Cu2SiS3 (#36), (100) facet, top layer CuS, then SiS
functional: DFT (r2SCAN)
surface formation energy: 0.26 J m-2

Al2WO6 (P42/mnm), (101) surface, ending in O over Al, O, O and W
functional: DFT (r2SCAN)
surface formation energy: 1.19 J m-2